{"formula": "hafnium silicate", "sg": "I41/amd, no. 141", "case": "Co_Hf center, charge 0, spin 5/2, about Cs symmetry, nucleus: O with 1 Si at 1.64 Å, 1 Co at 2.12 Å and 1 Hf at 2.22 Å, 2.12 Å from the atom with the most spin", "xc": "r2SCAN on HSE06 geometries", "remark": "in a test radical the isotropic part was over 25% off the all-electron value", "isotropic ¹⁷O HFCC [MHz]": -14.9, "anisotropic part b of the ¹⁷O hyperfine interaction (A∥ = a_iso + 2b) [MHz]": -2.19}
{"formula": "α-quartz silica", "sg": "P3221, no. 154", "case": "Ge_Si-Mg_Si associate, charge -1, spin 1/2, about C1 symmetry, nucleus: O with 1 Si at 1.61 Å and 1 Mg at 1.92 Å, 2.57 Å from the atom with the most spin", "xc": "DD-PBE0 on HSE06 geometries", "remark": "HSE06, which gave the structure, may spread the hole too far", "isotropic ¹⁷O HFCC [MHz]": -51.0, "anisotropic part b of the ¹⁷O hyperfine interaction (A∥ = a_iso + 2b) [MHz]": -46.9, "electric quadrupole interaction constant eQV_zz/h of O-17 [MHz]": -4.41, "atomic spin population (Voronoi partitioning) [electrons]": 0.285}
{"formula": "o-hafnium oxide", "sg": "Pca21, no. 29", "case": "La_Hf-Mg_Hf associate, charge 0, spin 1/2, about C1 symmetry, nucleus: O with 3 Hf at 2.05 to 2.24 Å, 2.48 Å from the atom with the most spin", "xc": "r2SCAN on HSE06 geometries", "remark": "the electron may be partly the host's own; in a test radical the isotropic part was over 25% off the all-electron value", "isotropic ¹⁷O HFCC [MHz]": -29.2, "anisotropic part b of the ¹⁷O hyperfine interaction (A∥ = a_iso + 2b) [MHz]": -23.3}
{"formula": "monoclinic zirconia", "case": "Ni_Zr center, charge 0, spin 1, about C1 symmetry, nucleus: O with 3 Zr at 2.03 to 2.18 Å, 4.52 Å from the atom with the most spin", "xc": "PBEsol on HSE06 geometries", "remark": "a lower, rearranged state exists; not a gapped ground state in this method", "isotropic ¹⁷O HFCC [MHz]": -1.56, "anisotropic part b of the ¹⁷O hyperfine interaction (A∥ = a_iso + 2b) [MHz]": -3.75, "electric quadrupole interaction constant eQV_zz/h of O-17 [MHz]": -1.08, "atomic spin population (Voronoi partitioning) [electrons]": 0.047}